Computed values

r2SCAN+rVV10 gives a F<sub>i</sub>[0] center in Mg5 Mn1 S6 (C2/m, #12) (calculated in a cell of 36 atoms) a computed largest spacing between adjacent energy levels near the Fermi level of 1.093 eV and a computed E<sub>gap</sub> (HOMO-LUMO) of 0.448 eV.
mBEEF predicts that the (11-20) face of Al2 Co1 Cu1 Ni1 (P3m1, #156) (film thickness 3.9 Å) has an electronic DOS in a window of about ±0.2 eV centered on the Fermi energy of 0.650 states/eV per atom.
PET-OMat-S (machine-learned potential) predicts that Fe1 La2 O6 Pd1 (R-3, #148) (remark: not the ground state) has an atomic volume of 12.7 Å3/atom.
hybrid DFT (HSE06) predicts that ScAgTe2 (P-3m1) has a computed E<sub>g</sub> (direct) of 1.719 eV.
DFT-PBEsol predicts that Hf4 Sc1 Zn5 (P4/mmm, #123) has an atomic volume of 17.4 Å3/atom.
DFT-PBEsol predicts that a neutral Mn-on-Ti antisite in Ti2MnFeRh2Al2 (P-4m2) (32-atom cell) (remark: doubtful: the run may have ended in a false, metastable or unconverged electronic or spin state) has an electronic DOS in a window of about ±0.4 eV centered on the Fermi energy of 0.747 states/eV per atom, a near-E<sub>F</sub> spin polarization of -22.86 %, a net spin magnetic moment per cell of 4.338 μB and a maximum atom-resolved spin moment of 2.480 μB.
DFT (r2SCAN) predicts that As2 La1 Pt2 Sr1 (P-3m1, #164) has a ΔH<sub>f</sub> of -1.34 eV per atom.
HSE06+D3 predicts that a nanosheet of Hf1 S6 Zr2 (P-31m, #162) (2 monolayers) has an EA of 5.07 eV.